Mn2LaSi2 (I4/mmm), neutral Si monovacancy, 25-atom simulation cell | PBE | mean outward relaxation of the nearest neighbours around the defect 0.015 angstrom | maximum atomic displacement in the host lattice 0.254 angstrom
CuAg (P3m1) | PET-OMat-S (machine-learned potential) | shear modulus (VRH average) 29.94 GPa | VRH Young's modulus 82.24 GPa | elastic stiffness c11 152.4 GPa | elastic stiffness c12 98.58 GPa | elastic stiffness c13 76.22 GPa | elastic stiffness c33 167.4 GPa
Tl3AsSe3 (R3m), neutral Tl interstitial, 28-atom cell | r2SCAN | maximum atomic displacement in the host lattice 0.661 angstrom
hawleyite (cadmium sulphide), (1 1 0) surface, 6.3 Å thin film | PBE0@PBE | CBM depth below vacuum 3.60 eV; vs lab value: CdS (P63mc): electron affinity 4.5 eV